DFT results

According to r2SCAN+rVV10, the band of the O-H stretch of hydrogen-bonded OH bonded to Si (one mode per cell) at the reacting site after the step B-O-H* + HfCl4 → B-O-HfCl3* + HCl (earlier: BCl3 binds at O-H and loses Cl as HCl, then H2O replaces the grafted group's Cl with OH, releasing HCl (twice)) on (101) surface of α-cristobalite SiO2 with 4.9 Q³ silanols/nm² (1.6 nm² supercell) (remark: such values missed their lab check in r2SCAN+rVV10; the product may have lower forms) has a harmonic wavenumber of 3373 cm-1 and a harmonic wavenumber with D in place of H of 2463 cm-1.